Calculated properties

CCSD(T)//ωB97X-D3(BJ) run on e + CFBr2 → Br + CFBr+ + 2e (dissociative ionization, gas phase) (remark: not checked against measurements) finished: thermodynamic threshold energy at 0 K = 11.70 eV
B2GP-PLYP-D3(BJ)//ωB97X-D3(BJ) run on the gas-phase dissociative electron attachment e⁻ + In(C5Me5)Me → InMe⁻ + C5Me5 (remark: not checked against measurements) finished: thermodynamic threshold energy at 0 K = 1.01 eV
CCSD(T)//ωB97X-D3(BJ) run on the gas-phase dissociative ionization e⁻ + PdCp → Pd⁺ + Cp + 2 e⁻ (remark: not checked against measurements; a structure keeps a stray imaginary mode) finished: thermodynamic threshold energy at 0 K = 10.21 eV
B2GP-PLYP-D3(BJ)//ωB97X-D3(BJ) run on e + SnF3Cl → Cl + SnF3+ + 2e (dissociative ionization, gas phase) (remark: not checked against measurements) finished: thermodynamic threshold energy at 0 K = 13.67 eV
CCSD(T)//ωB97X-D3(BJ) run on gas-phase dissociative electron attachment e⁻ + AlH(NEtMe2) → Al(NEtMe2) + H⁻ (remark: not checked against measurements) finished: thermodynamic threshold energy at 0 K = 2.43 eV
r2SCAN-D4//ωB97X-D3(BJ) run on the gas-phase dissociative electron attachment e⁻ + MgI(NH2) → MgI⁻ + NH2 (remark: not checked against measurements) finished: thermodynamic threshold energy at 0 K = 1.73 eV
B2GP-PLYP-D3(BJ)//ωB97X-D3(BJ) run on reaction W(O)H(g) + e⁻ → WH⁻(g) + O(g) (remark: not checked against measurements; spin-contaminated) finished: thermodynamic threshold energy at 0 K = 6.53 eV
CCSD(T)//ωB97X-D3(BJ) run on gas-phase dissociative ionization e⁻ + AlMe3(NHMe2) → AlMe2(NHMe2) + CH3⁺ + 2 e⁻ (remark: not checked against measurements) finished: thermodynamic threshold energy at 0 K = 13.48 eV
ωB97M-V//ωB97X-D3(BJ) run on dissociative ionization of gaseous GaOCl into GaO + Cl⁺ + 2 e⁻ by electron impact (remark: not checked against measurements) finished: thermodynamic threshold energy at 0 K = 16.60 eV
CCSD(T)//ωB97X-D3(BJ) run on gas-phase dissociative ionization e⁻ + Bi(OMe) → Bi + OCH3⁺ (rearranged) + 2 e⁻ (remark: not checked against measurements) finished: thermodynamic threshold energy at 0 K = 9.28 eV
PBE0-D3(BJ)//ωB97X-D3(BJ) run on gas-phase ion-pair formation e⁻ + RuCpMe(CO) → RuMe(CO)⁺ + Cp⁻ + e⁻ (remark: not checked against measurements) finished: thermodynamic threshold energy at 0 K = 9.38 eV
CCSD(T)//ωB97X-D3(BJ) run on the gas-phase ion-pair formation e⁻ + GeHCl → GeCl⁺ + H⁻ + e⁻ (remark: not checked against measurements) finished: thermodynamic threshold energy at 0 K = 9.45 eV
ωB97M-V//ωB97X-D3(BJ) run on the gas-phase dissociative ionization e⁻ + HfClBr3 → HfClBr2⁺ + Br + 2 e⁻ (remark: not checked against measurements) finished: thermodynamic threshold energy at 0 K = 12.10 eV
CCSD(T)//ωB97X-D3(BJ) run on dissociative ionization of gaseous SiBrI2 into SiI2 + Br⁺ + 2 e⁻ by electron impact (remark: not checked against measurements) finished: thermodynamic threshold energy at 0 K = 13.87 eV
B2GP-PLYP-D3(BJ)//ωB97X-D3(BJ) run on the gas-phase dissociative electron attachment e⁻ + MgCl(OtBu) → Mg(OtBu)⁻ + Cl (remark: not checked against measurements) finished: thermodynamic threshold energy at 0 K = 3.57 eV
ωB97M-V//ωB97X-D3(BJ) run on CClBr + F⁻ channel of DEA to gaseous CFClBr (remark: not checked against measurements) finished: thermodynamic threshold energy at 0 K = 0.86 eV